First-principles data

We ran DFT (r2SCAN) on a Ga atom (neighbours O at 1.90, 1.94, 2.02 and 2.15 Å; H at 1.56 Å; nearest metal Ga at 2.95 Å; 1.56 Å from the defect) at an O vacancy holding one H (charge -1; as H on metal; the missing O was bonded to 2 Ga and 1 Zn; nearest metals Ga at 1.9 Å, Zn at 2.5 Å, Ga at 2.9 Å, Ga at 3.1 Å and In at 3.6 Å) in amorphous InGaZnO4 (a-InGaZnO4) (remark: such values missed their lab check; a learned potential made the glass; metals trap two of the electrons, and in HSE06 such forms are almost never as stable as charge +1; includes a lasting rearrangement of the glass) and found that its NQCC C_Q for Ga-71 is -25.1 MHz and its ηQ is 0.71.
We ran LAK on r²SCAN geometries on a Ga atom (bonded to 4 O; 2.35 Å from the defect) at interstitial H (charge +1; as a hydroxyl; nearest metals Ga at 2.4 Å, Ga at 2.5 Å, Ga at 2.5 Å, Ga at 2.7 Å and Ga at 2.8 Å) in amorphous Ga2O3 (a-Ga2O3) (remark: such values missed their lab check; a learned potential made the glass) and found that its NQCC C_Q for Ga-71 is -17.6 MHz.
We ran HSE06 on r²SCAN geometries on a Ga atom (neighbours O at 1.81, 1.84 and 1.85 Å; H at 1.74 Å; nearest metal In at 3.04 Å; 1.74 Å from the defect) at an O vacancy holding one H (charge +1; as H on metal; the missing O was bonded to 1 In and 2 Ga; nearest metals Ga at 1.9 Å, In at 2.0 Å, Ga at 2.9 Å, In at 3.1 Å and Zn at 3.3 Å) in amorphous In-Ga-Zn oxide (In:Ga:Zn = 1:2:1) (remark: such values missed their lab check; a learned potential made the glass; includes a lasting rearrangement of the glass) and found that its NQCC C_Q for Ga-71 is 29.9 MHz and its ηQ is 0.52.
When a Ga atom (bonded to 5 O at 1.83 to 2.18 Å) in amorphous indium gallium zinc oxide with an atomic ratio of In:Ga:Zn = 1:3:2 (sample 3, generated by quenching, no defect introduced) is calculated with r²SCAN with semicore states (remark: such values missed their lab check; a learned potential made the glass), the NQCC C_Q for Ga-71 is 26.1 MHz.
When a Ga atom (bonded to 4 O and 1 H; to 5 O without the defect; 1.75 Å from the defect) at an O vacancy holding one H (charge +1; as H on metal; the missing O was bonded to 3 Ga; nearest metals Ga at 1.8 Å, Ga at 1.8 Å, Ga at 2.2 Å, Ga at 3.5 Å and Ga at 3.9 Å) in amorphous In-Ga-O with In:Ga = 1:5 is calculated with DFT (r2SCAN) (remark: such values missed their lab check; a learned potential made the glass), the NQCC C_Q for Ga-71 is -23.3 MHz and the ηQ is 0.16.
When a Ga atom (with a share of the trapped electrons; neighbours O at 1.88, 1.89 and 1.95 Å; nearest metal Ga at 2.77 Å; 1.53 Å from the defect) at an O vacancy (charge 0; the missing O was bonded to 2 In and 2 Ga; nearest metals Ga at 1.5 Å, Ga at 1.9 Å, In at 2.4 Å, In at 2.5 Å and Zn at 3.5 Å) in amorphous In-Ga-Zn oxide (In:Ga:Zn = 4:2:3) is calculated with LAK on r²SCAN geometries (remark: such values missed their lab check; a learned potential made the glass; it may ionize in a larger cell), the NQCC C_Q for Ga-71 is 16.9 MHz and the ηQ is 0.53.